Crystal & Symmetry & Case & Method & Remark & Result \\
\hline
CH$_{3}$CH(CH$_{3}$)NCHCHNH/NiSi(111) with mixed Ni/Si termination & - & - & optB88-vdW//rev-vdW-DF2 & the same calculation in rev-vdW-DF2 missed its lab check; the surface itself rearranges & adsorption energy ΔE$_{ads}$ (exothermic negative) -3.56 eV; ΔE$_{f}$ (vs. CH$_{4}$(g), NH$_{3}$(g), H$_{2}$(g)) 2.86 eV \\
bare Ir(111) & - & Ru atom (in C14H17Ru; bonded to 10 C) of the adsorbed product of the step Ru(EtCp)2 → C14H17Ru* + H* (Ru(EtCp)2 dissociates at a C-H bond of an ethyl's CH3), coverage 0.98 per nm² & r2SCAN ΔSCF on r2SCAN+rVV10 geometries & its lab check passed, but had no case like this; its calibration, in a metal, may not carry over; the product may have lower forms; a charge-transfer final state, so the main line may lie higher; less sure for a transition metal in a compound & Ru 3d5/2 binding energy (referenced to the Fermi level, calibrated to one measured line) 280.17 eV \\
gaseous disilazane & - & - & binary-encounter-Bethe (BEB) theory on Hartree-Fock orbitals with an ωB97M-V threshold & - & peak total electron-impact ionisation cross-section 10.4 Å² \\
Pt$_{2}$Si (diplatinum silicide) & #139 & Pt_Si-V_Si pair & RPBE + transition-state theory with r2SCAN vibrations & the same calculation in r2SCAN missed its lab check on diffusion in compounds; a lower path may exist & base-10 logarithm of the point-defect diffusivity (cm²/s) at 300 °C for migration within the basal plane -19.8 \\
2H-MoS$_{2}$ (P63/mmc) with 6.25% of the S atoms replaced by P (2.3×10²¹ cm⁻³) & - & bulk layered crystal, periodic array of neutral dopants, at the undoped r2SCAN+rVV10 lattice, no spin-orbit coupling & HSE06 on r2SCAN+rVV10 geometries & this method missed its lab check & calculated doping-induced band gap change between the host-like band edges -0.406 eV \\
HfZrO$_{4}$ (hafnium zirconate) & #7 & H at an interstitial site paired with Ta substituting for Hf, polar orthorhombic phase, Hf and Zr in alternate (001) planes, charge 0, C1 symmetry, local vibrational mode: the highest of 3, mainly a stretch of Ta-H & DFT-r2SCAN & - & fraction of the mode's kinetic energy localized on the defect's H atom 0.99 \\
parallel heterobilayer of SnSe$_{2}$ on ZrSe$_{2}$ with AbC BcA stacking & - & sites lettered from the bottom, anions in capitals, strained to a common lattice & optB86b-vdW & not checked against measurements & electrostatic potential of the top vacuum region relative to the bottom one -92.3 mV; interlayer shear mode of rigid layers 11.5 cm^-1; LB mode frequency (rigid-layer approximation) 28.9 cm^-1 \\
AlN (aluminium nitride) & - & Si substituting for Al, charge 0, spin 1/2, about Cs symmetry, nucleus: Al with 4 N at 1.88 to 1.95 Å, 2.85 Å from the atom with the most spin, mean of 2 alike & DD-PBE0 on HSE06 geometries & this charge is never the stable one & aluminum-27 nuclear quadrupole coupling eQV_zz/h -2.74 MHz; net unpaired spin inside the atomic Voronoi polyhedron 0.113 electrons \\